Calculated properties

r2SCAN+rVV10 predicts that Cu2Mg3Cl8 (space group #12) has a first-neighbor distance r(Cu–Cl) of 2.24 angstrom and a first-neighbor distance r(Mg–Cl) of 2.49 angstrom. r2SCAN with HSE06 band edges predicts that a Fe_Li center in α-pentalithium aluminate (crystallographic site 8c, frac. coords. [0.17, 0.62, 0.61]) has a zero-phonon line for hole capture in charge state 0 of 4.53 eV, a lattice relaxation energy for hole capture by the 0 charge state of 1.43 eV, an average phonon energy ⟨ħω⟩ for hole trapping at a defect of charge 0 of 65 meV, a lower-bound estimate of the Huang–Rhys parameter S for hole trapping in charge state 0 of 22.0, a classical hole capture barrier (q = 0) of 1.69 eV and an emission peak energy for radiative hole capture in charge state 0 of 3.10 eV. r2SCAN with HSE06 band edges predicts that Zn on Hg's site in MgHgZn2S4 (space group I-42m) (in the growth that favours it most) has a formation energy (charge +2, Fermi level at VBM) of 0.96 eV and a formation energy (charge 0, Fermi level at VBM) of -0.03 eV. HSE06 hybrid DFT gives a Zr_Lu center in X1-lutetium oxyorthosilicate (on the 4e position, fractional coordinates 0.36, 0.14, 0.01) a donor level (0/+1) above E_v of 5.08 eV and a donor level (0/+1) below E_c of 1.27 eV. r2SCAN meta-GGA gives Zr8CN2 (space group #12) a calculated E_gap of 0.0 eV. r2SCAN meta-GGA predicts that Gd3CuO6(1-10) (space group #2) (outermost layer O, subsurface O and O) has an outward relaxation of surface O atoms relative to the slab center of -0.10 angstrom. r2SCAN meta-GGA gives Cu and Mg on each other's sites in LaMgCu2 (space group #194) (charge: 0) a swap energy ΔE_swap for two nearby atoms of 0.57 eV. r2SCAN meta-GGA gives a (110) slab of Ca3Ru2O7 (bilayer calcium ruthenate) (space group #36) (outermost layer O (out of CaO), subsurface Ca (out of CaO) and O) an outward relaxation of surface O atoms relative to the slab center of -0.14 angstrom. r2SCAN meta-GGA gives CaSnTeO6(10-10) (space group #163) (outermost layer Sn (out of SnTe), subsurface 2 O, 2 O, Te (out of SnTe) and 2 O) a filled surface-state level above E_v of 1.00 eV, an E_CBM − E_SS (lowest unoccupied surface state) of 2.26 eV and a mean in-plane tensile surface stress of -0.6 N/m. r2SCAN with HSE06 band edges gives a V_Ga center in ordered Ga0.25Al1.75O3 (space group #148) a triple acceptor level (-3/-2) above E_v of 3.36 eV and a triple acceptor level (-3/-2) below E_c of 4.04 eV. r2SCAN meta-GGA gives the (011) surface of Ca2Ir2In (space group Immm) (ending in In over CaIr and, on the other side, ending in CaIr over CaIr) a surface energy averaged over both terminations of 1.24 J/m² and an isotropic part of the mean tensile surface stress of 0.4 N/m. r2SCAN meta-GGA gives the (Ge_Si–C_Si) defect complex in beta-silicon nitride (remark: the host may rearrange around C_Si–Ge_Si(-4); some electrons of C_Si–Ge_Si(-4) may be the host's own; C_Si–Ge_Si(-4) may not be converged) a metastable transition level (-4/-3) above E_v of 4.14 eV.